{"compound": "ZrNiAl-type HfRuP", "system": "monocrystalline with (0001) top facet, current flow along [11-20], zero surface specularity", "method": "PBEsol + a Boltzmann size-effect model", "remark": "not checked against measurements; its bulk resistivity comes from a calculation that missed its lab check; the lattice has imaginary phonons at 295 K in one or more functionals; the mean free path is too short for Boltzmann transport to be reliable", "resistivity at 295 K for a film thickness of 5 nm [uOhm cm]": 476, "resistivity at 295 K for a film thickness of 10 nm [uOhm cm]": 448, "resistivity at 295 K for a film thickness of 20 nm [uOhm cm]": 436}
{"compound": "AuIn2", "space_group": "Fm-3m", "system": "orientation-averaged, single crystal, diffuse surface scattering (p = 0)", "method": "r2SCAN + SOC + a Boltzmann size-effect model", "remark": "not checked against measurements; its bulk resistivity comes from a calculation that missed its lab check", "resistivity at 295 K for a film thickness of 5 nm [uOhm cm]": 19.4, "resistivity at 295 K for a film thickness of 10 nm [uOhm cm]": 14.2, "resistivity at 295 K for a film thickness of 20 nm [uOhm cm]": 11.3, "resistivity at 295 K for a film thickness of 50 nm [uOhm cm]": 9.58}
{"compound": "L12 TaRh3", "system": "orientation-averaged, single crystal, diffuse surface scattering (p = 0)", "method": "RPBE + a Boltzmann size-effect model", "remark": "not checked against measurements; its bulk resistivity comes from a calculation that missed its lab check", "resistivity at 295 K for a film thickness of 5 nm [uOhm cm]": 19.2, "resistivity at 295 K for a film thickness of 10 nm [uOhm cm]": 14.5, "resistivity at 295 K for a film thickness of 20 nm [uOhm cm]": 12.0, "resistivity at 295 K for a film thickness of 50 nm [uOhm cm]": 10.4}
{"compound": "hcp Os", "system": "monocrystalline with (0001) top facet, current flow along [11-20], zero surface specularity", "method": "r2SCAN + a Boltzmann size-effect model", "resistivity at 295 K for a film thickness of 5 nm [uOhm cm]": 12.2, "resistivity at 295 K for a film thickness of 10 nm [uOhm cm]": 10.4, "resistivity at 295 K for a film thickness of 20 nm [uOhm cm]": 9.42}
{"compound": "Ti3B4", "space_group": "Immm", "system": "single-crystalline, (011) top surface, in-plane current with I ⟂ [100], specularity parameter p = 0 at all surfaces", "method": "r2SCAN + a Boltzmann size-effect model", "remark": "not checked against measurements; its bulk resistivity comes from a calculation that missed its lab check", "resistivity at 295 K for a film thickness of 5 nm [uOhm cm]": 38.2, "resistivity at 295 K for a film thickness of 10 nm [uOhm cm]": 29.1, "resistivity at 295 K for a film thickness of 20 nm [uOhm cm]": 24.1}
{"compound": "NiAs-type PtBi", "system": "monocrystalline with (0001) top facet, current flow along [11-20], zero surface specularity", "method": "r2SCAN + a Boltzmann size-effect model", "remark": "not checked against measurements; its bulk resistivity comes from a calculation that missed its lab check", "resistivity at 295 K for a film thickness of 5 nm [uOhm cm]": 20.4, "resistivity at 295 K for a film thickness of 10 nm [uOhm cm]": 15.5, "resistivity at 295 K for a film thickness of 20 nm [uOhm cm]": 12.8}
{"compound": "hexagonal RhB", "system": "single-crystalline, (11-20) top surface, in-plane current with I ⟂ [0001], specularity parameter p = 0 at all surfaces", "method": "r2SCAN + a Boltzmann size-effect model", "remark": "not checked against measurements; its bulk resistivity comes from a calculation that missed its lab check", "resistivity at 295 K for a film thickness of 5 nm [uOhm cm]": 28.7, "resistivity at 295 K for a film thickness of 10 nm [uOhm cm]": 19.3, "resistivity at 295 K for a film thickness of 20 nm [uOhm cm]": 14.1}
{"compound": "Li2AuGa", "space_group": "F-43m", "system": "(110) top surface, current in that plane and perpendicular to [1-10], single crystal with fully diffuse surfaces", "method": "r2SCAN + a Boltzmann size-effect model", "remark": "not checked against measurements; its bulk resistivity comes from a calculation that missed its lab check", "resistivity at 295 K for a film thickness of 5 nm [uOhm cm]": 16.7, "resistivity at 295 K for a film thickness of 10 nm [uOhm cm]": 12.8, "resistivity at 295 K for a film thickness of 20 nm [uOhm cm]": 10.6}
{"compound": "β-MoB", "system": "orientation-averaged, single crystal, diffuse surface scattering (p = 0)", "method": "PBEsol + a Boltzmann size-effect model", "remark": "not checked against measurements; its bulk resistivity comes from a calculation that missed its lab check", "resistivity at 295 K for a film thickness of 5 nm [uOhm cm]": 19.9, "resistivity at 295 K for a film thickness of 10 nm [uOhm cm]": 16.2, "resistivity at 295 K for a film thickness of 20 nm [uOhm cm]": 14.3, "resistivity at 295 K for a film thickness of 50 nm [uOhm cm]": 13.2}
{"compound": "B2 RhBe", "system": "orientation-averaged, single crystal, diffuse surface scattering (p = 0)", "method": "r2SCAN + SOC + a Boltzmann size-effect model", "remark": "not checked against measurements; its bulk resistivity comes from a calculation that missed its lab check", "resistivity at 295 K for a film thickness of 5 nm [uOhm cm]": 11.8, "resistivity at 295 K for a film thickness of 10 nm [uOhm cm]": 9.18, "resistivity at 295 K for a film thickness of 20 nm [uOhm cm]": 7.78, "resistivity at 295 K for a film thickness of 50 nm [uOhm cm]": 6.97}
{"compound": "C49 HfSi2", "space_group": "Cmcm", "system": "(001) top surface, current in that plane and perpendicular to [100], single crystal with fully diffuse surfaces", "method": "r2SCAN + a Boltzmann size-effect model", "remark": "not checked against measurements; its bulk resistivity comes from a calculation that missed its lab check", "resistivity at 295 K for a film thickness of 5 nm [uOhm cm]": 82.2, "resistivity at 295 K for a film thickness of 10 nm [uOhm cm]": 60.9, "resistivity at 295 K for a film thickness of 20 nm [uOhm cm]": 48.7}
{"compound": "NbPd2", "space_group": "Immm", "system": "single-crystalline, (111) top surface, in-plane current with I ⟂ [1-10], specularity parameter p = 0 at all surfaces", "method": "r2SCAN + a Boltzmann size-effect model", "remark": "not checked against measurements; its bulk resistivity comes from a calculation that missed its lab check", "resistivity at 295 K for a film thickness of 5 nm [uOhm cm]": 35.7, "resistivity at 295 K for a film thickness of 10 nm [uOhm cm]": 27.7, "resistivity at 295 K for a film thickness of 20 nm [uOhm cm]": 23.6}
{"compound": "BaAg5", "space_group": "P6/mmm", "system": "(11-20) top surface, current in that plane and perpendicular to [0001], single crystal with fully diffuse surfaces", "method": "r2SCAN + a Boltzmann size-effect model", "remark": "not checked against measurements; its bulk resistivity comes from a calculation that missed its lab check", "resistivity at 295 K for a film thickness of 5 nm [uOhm cm]": 63.2, "resistivity at 295 K for a film thickness of 10 nm [uOhm cm]": 49.8, "resistivity at 295 K for a film thickness of 20 nm [uOhm cm]": 43.3}
{"compound": "MnP-type RhSi", "system": "orientation-averaged, single crystal, diffuse surface scattering (p = 0)", "method": "r2SCAN + SOC + a Boltzmann size-effect model", "remark": "not checked against measurements; its bulk resistivity comes from a calculation that missed its lab check", "resistivity at 295 K for a film thickness of 5 nm [uOhm cm]": 183, "resistivity at 295 K for a film thickness of 10 nm [uOhm cm]": 149, "resistivity at 295 K for a film thickness of 20 nm [uOhm cm]": 132, "resistivity at 295 K for a film thickness of 50 nm [uOhm cm]": 122}
{"compound": "B19 AuCd", "space_group": "Pmma", "system": "single-crystalline, (010) top surface, in-plane current with I ⟂ [100], specularity parameter p = 0 at all surfaces", "method": "r2SCAN + a Boltzmann size-effect model", "remark": "not checked against measurements; its bulk resistivity comes from a calculation that missed its lab check", "resistivity at 295 K for a film thickness of 5 nm [uOhm cm]": 19.3, "resistivity at 295 K for a film thickness of 10 nm [uOhm cm]": 13.6, "resistivity at 295 K for a film thickness of 20 nm [uOhm cm]": 10.7}
{"compound": "Hf2PbC", "space_group": "P6_3/mmc", "system": "single-crystalline, (0001) top surface, in-plane current with I ⟂ [11-20], specularity parameter p = 0 at all surfaces", "method": "r2SCAN + a Boltzmann size-effect model", "remark": "not checked against measurements; its bulk resistivity comes from a calculation that missed its lab check", "resistivity at 295 K for a film thickness of 5 nm [uOhm cm]": 16.1, "resistivity at 295 K for a film thickness of 10 nm [uOhm cm]": 14.3, "resistivity at 295 K for a film thickness of 20 nm [uOhm cm]": 13.3}
{"compound": "B2 OsSi", "system": "monocrystalline with (111) top facet, current flow along [10-1], zero surface specularity", "method": "r2SCAN + a Boltzmann size-effect model", "remark": "not checked against measurements; its bulk resistivity comes from a calculation that missed its lab check", "resistivity at 295 K for a film thickness of 5 nm [uOhm cm]": 22.5, "resistivity at 295 K for a film thickness of 10 nm [uOhm cm]": 14.5, "resistivity at 295 K for a film thickness of 20 nm [uOhm cm]": 9.92}
{"compound": "L12 MgAg3", "space_group": "Pm-3m", "system": "(001) top surface, current along [100], single crystal with fully diffuse surfaces", "method": "r2SCAN + a Boltzmann size-effect model", "remark": "not checked against measurements; its bulk resistivity comes from a calculation that missed its lab check", "resistivity at 295 K for a film thickness of 5 nm [uOhm cm]": 8.19, "resistivity at 295 K for a film thickness of 10 nm [uOhm cm]": 5.97, "resistivity at 295 K for a film thickness of 20 nm [uOhm cm]": 4.63}
{"compound": "PtAg3", "space_group": "Pm-3m", "system": "(111) top surface, current along [10-1], single crystal with fully diffuse surfaces", "method": "r2SCAN + a Boltzmann size-effect model", "remark": "not checked against measurements; its bulk resistivity comes from a calculation that missed its lab check", "resistivity at 295 K for a film thickness of 5 nm [uOhm cm]": 12.6, "resistivity at 295 K for a film thickness of 10 nm [uOhm cm]": 7.78, "resistivity at 295 K for a film thickness of 20 nm [uOhm cm]": 5.24}
{"compound": "Ni5Al3", "space_group": "Cmmm", "system": "top-surface normal (010), J in the surface plane, J ⊥ [001], single crystal, p = 0, b > a setting", "method": "r2SCAN + a Boltzmann size-effect model", "remark": "not checked against measurements; its bulk resistivity comes from a calculation that missed its lab check", "resistivity at 295 K for a film thickness of 5 nm [uOhm cm]": 18.6, "resistivity at 295 K for a film thickness of 10 nm [uOhm cm]": 15.0, "resistivity at 295 K for a film thickness of 20 nm [uOhm cm]": 12.9}
{"compound": "δ-Ni2Al3", "space_group": "P-3m1", "system": "single-crystalline, (10-11) top surface, in-plane current with I ⟂ [-12-10], specularity parameter p = 0 at all surfaces", "method": "r2SCAN + a Boltzmann size-effect model", "remark": "not checked against measurements; its bulk resistivity comes from a calculation that missed its lab check", "resistivity at 295 K for a film thickness of 5 nm [uOhm cm]": 27.2, "resistivity at 295 K for a film thickness of 10 nm [uOhm cm]": 17.2, "resistivity at 295 K for a film thickness of 20 nm [uOhm cm]": 11.7}
{"compound": "AuCu3-type YIn3", "space_group": "Pm-3m", "system": "orientation-averaged, single crystal, diffuse surface scattering (p = 0)", "method": "RPBE + a Boltzmann size-effect model", "remark": "not checked against measurements; its bulk resistivity comes from a calculation that missed its lab check", "resistivity at 295 K for a film thickness of 5 nm [uOhm cm]": 26.7, "resistivity at 295 K for a film thickness of 10 nm [uOhm cm]": 21.0, "resistivity at 295 K for a film thickness of 20 nm [uOhm cm]": 18.0, "resistivity at 295 K for a film thickness of 50 nm [uOhm cm]": 16.3}
{"compound": "Pt2Si", "space_group": "I4/mmm", "system": "averaged over orientations, single crystal with fully diffuse surfaces", "method": "PBEsol + a Boltzmann size-effect model", "remark": "not checked against measurements; its bulk resistivity comes from a calculation that missed its lab check", "resistivity at 295 K for a film thickness of 5 nm [uOhm cm]": 16.7, "resistivity at 295 K for a film thickness of 10 nm [uOhm cm]": 11.1, "resistivity at 295 K for a film thickness of 20 nm [uOhm cm]": 7.86, "resistivity at 295 K for a film thickness of 50 nm [uOhm cm]": 5.71}
{"compound": "ScGe", "space_group": "Cmcm", "system": "single-crystalline, (100) top surface, in-plane current with I ⟂ [001], specularity parameter p = 0 at all surfaces", "method": "r2SCAN + a Boltzmann size-effect model", "remark": "not checked against measurements; its bulk resistivity comes from a calculation that missed its lab check", "resistivity at 295 K for a film thickness of 5 nm [uOhm cm]": 49.2, "resistivity at 295 K for a film thickness of 10 nm [uOhm cm]": 41.4, "resistivity at 295 K for a film thickness of 20 nm [uOhm cm]": 37.3}